DFT results

Task: estimate the r2SCAN+rVV10 result for Sc28InAs24Te8 (space group P-3m1) (no spin).
Answer: heat of formation -1.50 eV atom⁻¹

Q: What does DFT (r2SCAN) give for ordered K0.5Na0.5C (space group Pnma, no. 62)?
A: The high-frequency dielectric constant ε_∞ (r2SCAN) is 2.68.

Q: What does r2SCAN+rVV10 give for Zn2(OH)3Cl (space group Pnma)?
A: The shear modulus is 24 GPa and the Young modulus is 64 GPa.

Q: What does DFT (r2SCAN) give for Mg2SiO4 (space group Fd-3m, no. 227) (remark: with most of the surface rearranged)?
A: The weighted surface energy γ̄ (Wulff shape) is 1.72 J m-2, the equilibrium crystal shape (ECS) flatness is 1, the elongation of the equilibrium morphology is 1, the Wulff shape sphericity Ψ is 0.96 and the formation energy of a 5 nm nanoparticle is -2.899 eV atom⁻¹.

Task: estimate the G₀W₀@r2SCAN result for GeNb2Mo2S8 (space group Cmce, no. 64) (start: r²SCAN).
Answer: minimum direct gap from r²SCAN-based G₀W₀ 1.34 eV and lowest direct bandgap relative to the fundamental bandgap (one-shot GW from r2SCAN) 0.37 eV

Task: estimate the RPBE result for a Ta5B6(131) slab (space group Cmmm, no. 65).
Answer: adsorption energy of CO calculated with the RPBE functional -1.38 eV

Task: estimate the DFT (r2SCAN) result for HoHfPt6 (space group P4/mmm).
Answer: shear modulus 95 GPa and Young modulus 248 GPa

Q: What does hybrid DFT (HSE06) give for CaO2 (space group Pa-3, no. 205)?
A: The cell volume per atom is 13.3 Å3/atom.

Task: estimate the r2SCAN+rVV10, against HSE06's band edges result for Ga on Ge's site in Sc2Ge3Br12 (space group P-31m).
Answer: position of the defect's donor level below E_CBM 1.49 eV, acceptor charge transition level referenced to the VBM 1.66 eV and ionization energy of the deepest defect level, measured from the nearer band edge 1.49 eV

Q: What does DFT (r2SCAN) give for AuAs (space group P42/mmc)?
A: The heat of formation is -0.03 eV atom⁻¹.

Task: estimate the DFT (r2SCAN) result for a V32N3(20-3) slab (space group P2/m, no. 10).
Answer: surface energy γ 2.69 J m-2

Q: What does r2SCAN+U give for MoP2O6 (space group C2/c, no. 15) (remark: the magnetic order is undecided)?
A: The magnetization M is 0.33 μB per atom.

Q: What does r2SCAN+U, of the electrons alone, at long wavelengths give for Tl2WO4 (space group P-1)?
A: The refractive index (RI) is 2.248 and the refractive index anisotropy (Δn) is 0.138.
Experiment gives Tl2WO4 (phase not stated) a refractive index of 2.08 (at 589 nm).

Task: estimate the r2SCAN+rVV10 result for Rb6In2NHS5 (space group P1, no. 1).
Answer: E_ST (hole) 0.68 eV and STH level depth 1.44 eV

Q: What does DFT (r2SCAN) give for Ga3AsS3 (space group Pc)?
A: The high-frequency dielectric constant ε_∞ (r2SCAN) is 6.60.

Q: What does DFT (r2SCAN) give for Ru2IrPt2Au2 (space group I4/mmm, no. 139)?
A: The magnetization M is 0.00 μB per atom.